DFT results

| crystal | symmetry | method | result |
|---|---|---|---|
| Sr2Au6GaSi | R-3m | DFT (r2SCAN) | electric field gradient (EFG) V_zz at gold nuclei -20.5 ×10²¹ V/m²; Au quadrupolar asymmetry parameter η_Q 0.35 |
| SrFeAuP | P4/nmm | DFT (r2SCAN) | electric field gradient (EFG) V_zz at gold nuclei 42.7 ×10²¹ V/m²; Au quadrupolar asymmetry parameter η_Q 0.07; magnitude of e²qQ/h at the Au site 565 MHz; highest Au NQR frequency 283 MHz; P quadrupolar asymmetry parameter η_Q 0.18 |
| Mn2Co2RhPtAl2 | No. 115 | DFT (r2SCAN) | electric field gradient (EFG) V_zz at rhodium nuclei -0.18 ×10²¹ V/m²; electric field gradient (EFG) V_zz at platinum nuclei 1.14 ×10²¹ V/m²; Pt quadrupolar asymmetry parameter η_Q 0.00 |
| TiPd2Au | No. 123 | DFT (r2SCAN) | electric field gradient (EFG) V_zz at gold nuclei 15.9 ×10²¹ V/m²; Au quadrupolar asymmetry parameter η_Q 0.00; magnitude of e²qQ/h at the Au site 211 MHz; highest Au NQR frequency 105 MHz |
| L12 LuPt3 | - | DFT (r2SCAN) | electric field gradient (EFG) V_zz at platinum nuclei -7.91 ×10²¹ V/m²; Pt quadrupolar asymmetry parameter η_Q 0.00 |
| Na2AuAs | No. 63 | DFT (r2SCAN) | electric field gradient (EFG) V_zz at gold nuclei -45.5 ×10²¹ V/m²; Au quadrupolar asymmetry parameter η_Q 0.51 |
| BaAu(SeO3)2 | C2/c | DFT (r2SCAN) | electric field gradient (EFG) V_zz at gold nuclei 23.7 ×10²¹ V/m²; Au quadrupolar asymmetry parameter η_Q 0.30 |
| CuAuO2 | C2/m | DFT (r2SCAN) | electric field gradient (EFG) V_zz at gold nuclei -27.5 ×10²¹ V/m²; Au quadrupolar asymmetry parameter η_Q 0.35 |
| Rb4OsO4 | No. 87 | DFT (r2SCAN) | electric field gradient (EFG) V_zz at osmium nuclei 29.9 ×10²¹ V/m²; Os quadrupolar asymmetry parameter η_Q 0.00 |
| RbLiOsBr6 | No. 149 | r²SCAN+rVV10 | electric field gradient (EFG) V_zz at osmium nuclei -37.7 ×10²¹ V/m²; Os quadrupolar asymmetry parameter η_Q 0.00; magnitude of e²qQ/h at the Os site 784 MHz; highest Os NQR frequency 392 MHz |
| YMgPt2Al2 | No. 164 | DFT (r2SCAN) | electric field gradient (EFG) V_zz at platinum nuclei 22.5 ×10²¹ V/m²; Pt quadrupolar asymmetry parameter η_Q 0.00 |
| La8Co3Pt | No. 1 | DFT (r2SCAN) | electric field gradient (EFG) V_zz at platinum nuclei -30.5 ×10²¹ V/m²; Pt quadrupolar asymmetry parameter η_Q 0.91 |